Task: estimate the DFT (PBE) result for Sc4GaN5 (C2/m).
Answer: d_min(Ga–first shell) 2.200 Å and longest Ga–X distance (X = first-shell neighbor) 2.264 Å

Q: What does DFT (PBEsol) give for GaAl5Sb3As3 (Pm)?
A: The d_min(Ga–first shell) is 2.508 Å and the longest Ga–X distance (X = first-shell neighbor) is 2.617 Å.

Q: What does DFT (PBEsol) give for Al3GaO6 (Cm)?
A: The d_min(Ga–first shell) is 1.931 Å and the longest Ga–X distance (X = first-shell neighbor) is 2.058 Å.